Compound; System; Theory; Remark; Result
amorphous mixed oxide of indium, gallium and zinc in the atomic proportions 5:1:3; O atom (bonded to 3 In and 1 Ga at 1.85 to 2.41 Å), defect-free quenched configuration #4; r2SCAN with semicore states; "such values missed their lab check; a learned potential made the glass"; oxygen-17 quadrupolar coupling C_Q -2.72 MHz
amorphous In-Ga oxide (In:Ga = 1:1); O atom (bonded to 1 In and 2 Ga at 1.91 to 2.15 Å), defect-free, quenched sample 2; LAK on r2SCAN geometries; "such values missed their lab check; a learned potential made the glass"; oxygen-17 quadrupolar coupling C_Q 5.49 MHz
amorphous InGaZnO₄ generated with a cooling rate of 270 K/ps; "O atom (bonded to 1 In and 3 Zn; 3.65 Å from the defect) at an O vacancy holding one H (charge +1; as H on metal; the missing O was bonded to 2 In and 2 Zn; nearest metals Zn at 1.7 Å, Zn at 2.0 Å, In at 2.1 Å, In at 3.0 Å and In at 3.5 Å)"; HSE06 on r2SCAN geometries; "such values missed their lab check; a learned potential made the glass"; oxygen-17 quadrupolar coupling C_Q 3.00 MHz
amorphous indium-zinc oxide (1:3 In:Zn); "O atom (bonded to 4 Zn; 3.22 Å from the defect) at an O vacancy (charge 0; the missing O was bonded to 1 In and 3 Zn; nearest metals Zn at 1.4 Å, Zn at 1.8 Å, In at 2.0 Å, Zn at 2.5 Å and Zn at 3.1 Å)"; LAK on r2SCAN geometries; "such values missed their lab check; a learned potential made the glass; the structure isn't a minimum in HSE06"; oxygen-17 quadrupolar coupling C_Q -1.36 MHz
amorphous mixed oxide of indium, gallium and zinc in the atomic proportions 1:1:2; "O atom (bonded to 2 In and 2 Zn; 3.54 Å from the defect) at interstitial H (charge -1; as H on metal; nearest metals Zn at 1.7 Å, Zn at 1.7 Å, Zn at 2.7 Å, In at 2.9 Å and Zn at 3.0 Å)"; LAK on r2SCAN geometries; "such values missed their lab check; a learned potential made the glass; usually not the lowest form at this charge"; oxygen-17 quadrupolar coupling C_Q 4.08 MHz
amorphous In-Ga-Zn oxide (In:Ga:Zn = 1:2:1); "O atom (bonded to 3 Zn; 3.12 Å from the defect) at an O vacancy (charge 0; the missing O was bonded to 1 In, 2 Ga and 1 Zn; nearest metals Ga at 1.6 Å, In at 1.6 Å, Zn at 1.9 Å, Ga at 3.2 Å and Ga at 3.2 Å)"; r2SCAN meta-GGA; "such values missed their lab check; a learned potential made the glass; includes a lasting rearrangement of the glass"; "oxygen-17 quadrupolar coupling C_Q 3.96 MHz; EFG tensor asymmetry 0.17"
amorphous mixed oxide of indium, gallium and zinc in the atomic proportions 1:3:2; O atom (bonded to 1 In, 1 Ga and 2 Zn at 1.88 to 2.21 Å), defect-free quenched configuration #7; LAK on r2SCAN geometries; "such values missed their lab check; a learned potential made the glass"; oxygen-17 quadrupolar coupling C_Q -2.13 MHz
amorphous Ga-Zn oxide (Ga:Zn = 2:1); "O atom (bonded to 2 Ga and 1 Zn; 3.01 Å from the defect) at an O vacancy holding one H (charge -1; as H on metal; the missing O was bonded to 3 Ga; nearest metals Ga at 1.4 Å, Ga at 1.6 Å, Ga at 2.2 Å, Ga at 3.4 Å and Zn at 3.4 Å)"; HSE06 on r2SCAN geometries; "such values missed their lab check; a learned potential made the glass; metals trap two of the electrons, and in HSE06 such forms are almost never as stable as charge +1"; oxygen-17 quadrupolar coupling C_Q 5.89 MHz
amorphous mixed oxide of indium, gallium and zinc in the atomic proportions 2:2:1; O atom (bonded to 1 In and 2 Ga at 1.83 to 2.32 Å), defect-free quenched configuration #1; r2SCAN meta-GGA; "such values missed their lab check; a learned potential made the glass"; "oxygen-17 quadrupolar coupling C_Q 5.00 MHz; EFG tensor asymmetry 0.45"
amorphous indium-zinc oxide (1:2 In:Zn); "O atom (neighbours In at 2.09 Å (which has 5 O), In at 2.10 Å (6 O), Zn at 2.15 Å (5 O), Zn at 2.15 Å (4 O); 2.5 Å from the defect) at interstitial H (charge -1; as H on metal; nearest metals Zn at 1.7 Å, Zn at 1.7 Å, Zn at 1.8 Å, Zn at 2.8 Å and In at 3.2 Å)"; LAK on r2SCAN geometries; "such values missed their lab check; a learned potential made the glass; it may ionize in a larger cell; usually not the lowest form at this charge"; "oxygen-17 quadrupolar coupling C_Q -3.39 MHz; EFG tensor asymmetry 0.25"
amorphous mixed oxide of indium, gallium and zinc in the atomic proportions 3:1:2; "O atom (bonded to 2 In, 1 Ga and 1 Zn; to 1 In, 1 Ga and 1 Zn without the defect; 3.10 Å from the defect) at an O vacancy (charge 0; the missing O was bonded to 2 In and 1 Ga; nearest metals In at 1.5 Å, In at 1.6 Å, Ga at 2.9 Å, Ga at 3.1 Å and In at 3.4 Å)"; HSE06 on r2SCAN geometries; "such values missed their lab check; a learned potential made the glass; it may ionize in a larger cell; includes a lasting rearrangement of the glass"; oxygen-17 quadrupolar coupling C_Q 2.27 MHz
amorphous mixed oxide of indium, gallium and zinc in the atomic proportions 10:1:1; "O atom (neighbours Zn at 1.95 Å (which has 4 O), In at 2.13 Å (4 O), In at 2.17 Å (5 O), In at 2.29 Å (5 O); 2.46 Å from the defect) at an O vacancy holding one H (charge +1; as H on metal; the missing O was bonded to 3 In; nearest metals In at 1.8 Å, In at 2.2 Å, In at 2.3 Å, In at 3.2 Å and In at 3.6 Å)"; r2SCAN meta-GGA; "such values missed their lab check; a learned potential made the glass"; "oxygen-17 quadrupolar coupling C_Q 2.07 MHz; EFG tensor asymmetry 0.11"
amorphous In-Ga-Zn oxide (In:Ga:Zn = 2:3:1); "O atom (bonded to 2 Ga and 1 Zn; 2.83 Å from the defect) at interstitial H (charge -1; as H on metal; nearest metals Ga at 1.6 Å, Zn at 1.7 Å, Ga at 2.5 Å, Ga at 3.0 Å and In at 3.0 Å)"; LAK on r2SCAN geometries; "such values missed their lab check; a learned potential made the glass; usually not the lowest form at this charge; includes a lasting rearrangement of the glass"; oxygen-17 quadrupolar coupling C_Q 5.88 MHz
amorphous indium-zinc oxide (5:1 In:Zn); "O atom (bonded to 4 In; 3.40 Å from the defect) at an O vacancy holding one H (charge +1; as H on metal; the missing O was bonded to 4 In; nearest metals In at 2.2 Å, In at 2.3 Å, In at 2.5 Å, In at 2.7 Å and Zn at 2.9 Å)"; HSE06 on r2SCAN geometries; "such values missed their lab check; a learned potential made the glass; the sign means little, as η is near 1"; oxygen-17 quadrupolar coupling C_Q -3.05 MHz
amorphous mixed oxide of indium, gallium and zinc in the atomic proportions 4:1:1; "O atom (bonded to 3 In and 1 Zn; 3.20 Å from the defect) at interstitial H (charge -1; as a hydroxyl; nearest metals In at 2.4 Å, In at 2.4 Å, In at 2.5 Å, In at 2.9 Å and Ga at 3.0 Å)"; HSE06 on r2SCAN geometries; "such values missed their lab check; a learned potential made the glass; metals trap two of the electrons, and in HSE06 such forms are almost never as stable as charge +1; includes a lasting rearrangement of the glass"; oxygen-17 quadrupolar coupling C_Q 2.26 MHz
amorphous mixed oxide of indium, gallium and zinc in the atomic proportions 3:1:1; "O atom (neighbours Ga at 1.85 Å (which has 3 O), Zn at 2.03 Å (5 O), In at 2.26 Å (6 O), In at 2.33 Å (5 O); 2.81 Å from the defect) at an O vacancy holding one H (charge +1; as H on metal; the missing O was bonded to 2 In, 1 Ga and 1 Zn; nearest metals Ga at 1.9 Å, In at 2.4 Å, In at 2.5 Å, Zn at 2.6 Å and In at 3.4 Å)"; LAK on r2SCAN geometries; "such values missed their lab check; a learned potential made the glass"; "oxygen-17 quadrupolar coupling C_Q -3.23 MHz; EFG tensor asymmetry 0.60"
In₂O₃ (amorphous); "O atom (bonded to 4 In; 2.66 Å from the defect) at an O vacancy holding two H (charge +2; as one H on metal and a hydroxyl; the missing O was bonded to 4 In; nearest metals In at 1.9 Å, In at 2.2 Å, In at 2.3 Å, In at 2.5 Å and In at 3.7 Å)"; r2SCAN meta-GGA; "such values missed their lab check; a learned potential made the glass"; "oxygen-17 quadrupolar coupling C_Q 3.03 MHz; EFG tensor asymmetry 0.53"
amorphous indium-gallium oxide (3:1 In:Ga); "O atom (bonded to 4 In; 2.82 Å from the defect) at interstitial H (charge +1; as a hydroxyl; nearest metals In at 2.7 Å, In at 2.8 Å, In at 2.8 Å, Ga at 3.0 Å and In at 3.2 Å)"; LAK on r2SCAN geometries; "such values missed their lab check; a learned potential made the glass; includes a lasting rearrangement of the glass"; oxygen-17 quadrupolar coupling C_Q 2.03 MHz
amorphous indium-zinc oxide (1:1 In:Zn); "O atom (bonded to 2 In and 2 Zn; 3.41 Å from the defect) at an O vacancy (charge +2; the missing O was bonded to 1 In and 3 Zn; nearest metals Zn at 2.0 Å, Zn at 2.2 Å, Zn at 2.5 Å, In at 2.6 Å and Zn at 3.4 Å)"; LAK on r2SCAN geometries; "such values missed their lab check; a learned potential made the glass"; oxygen-17 quadrupolar coupling C_Q 2.28 MHz
amorphous mixed oxide of indium, gallium and zinc in the atomic proportions 2:1:2; "O atom (bonded to 3 In and 1 Zn; 2.67 Å from the defect) at an O vacancy holding one H (charge +1; as H on metal; the missing O was bonded to 3 In and 1 Ga; nearest metals Ga at 1.9 Å, In at 2.2 Å, In at 2.4 Å, In at 2.5 Å and Ga at 3.4 Å)"; HSE06 on r2SCAN geometries; "such values missed their lab check; a learned potential made the glass"; oxygen-17 quadrupolar coupling C_Q 3.55 MHz
amorphous In-Ga-Zn oxide (In:Ga:Zn = 4:2:3); O atom (bonded to 2 In and 1 Ga at 1.83 to 2.14 Å), defect-free, quenched sample 2; HSE06 on r2SCAN geometries; "such values missed their lab check; a learned potential made the glass"; oxygen-17 quadrupolar coupling C_Q 6.52 MHz
amorphous mixed oxide of indium, gallium and zinc in the atomic proportions 1:3:6; "O atom (neighbours Ga at 1.82 Å (which has 4 O), Zn at 1.87 Å (4 O), Zn at 1.90 Å (4 O); 2.68 Å from the defect) at interstitial H (charge -1; as H on metal; nearest metals Zn at 1.6 Å, Zn at 1.6 Å, In at 2.7 Å, Zn at 3.1 Å and Zn at 3.2 Å)"; LAK on r2SCAN geometries; "such values missed their lab check; a learned potential made the glass; usually not the lowest form at this charge; includes a lasting rearrangement of the glass"; "oxygen-17 quadrupolar coupling C_Q 4.37 MHz; EFG tensor asymmetry 0.33"
amorphous In-Ga-Zn oxide (In:Ga:Zn = 2:1:1); O atom (bonded to 2 In and 1 Zn at 1.95 to 2.13 Å), defect-free, quenched sample 7; LAK on r2SCAN geometries; "such values missed their lab check; a learned potential made the glass"; oxygen-17 quadrupolar coupling C_Q -2.44 MHz
amorphous indium-gallium oxide (2:1 In:Ga); "O atom (bonded to 2 In and 1 Ga; 3.47 Å from the defect) at interstitial H (charge +1; as a hydroxyl; nearest metals Ga at 2.3 Å, Ga at 2.5 Å, In at 2.7 Å, In at 3.1 Å and In at 3.3 Å)"; LAK on r2SCAN geometries; "such values missed their lab check; a learned potential made the glass; includes a lasting rearrangement of the glass"; oxygen-17 quadrupolar coupling C_Q 4.97 MHz